First-principles data

[PBEsol] CrBaLi₂O₄ (I4̄2m), keeping the Li₂SrCrO₄ lattice: compression modulus = 129 GPa